## Sc2Te1.875Se1.125 [Fddd], random alloy
r2SCAN+rVV10 results
energy of mixing: 19.2 meV per atom
regular-solution interaction parameter: 0.137 eV per shared site
density: 5.05 g/cc
deviation from Vegard's law, (V − V_Vegard)/V_Vegard: 0.3 %

## CaFe2Ti2P6O24 [R3]
r2SCAN results
formation energy from the elements: -2.47 eV/atom